DFT-r2SCAN run on In2O3 (C2/m) finished: mean first-shell distance ⟨R⟩ for the In site = 2.160 Å
r2SCAN+D3(BJ) run on In2SSeTe (P21/m) finished: mean first-shell distance ⟨R⟩ for the In site = 2.810 Å
DFT-r2SCAN run on Cd3In3Bi3SeS2 (Cm) finished: mean first-shell distance ⟨R⟩ for the In site = 2.709 Å
DFT-r2SCAN run on Sr2In2O2Te3 (C2/m) finished: mean first-shell distance ⟨R⟩ for the In site = 2.077 Å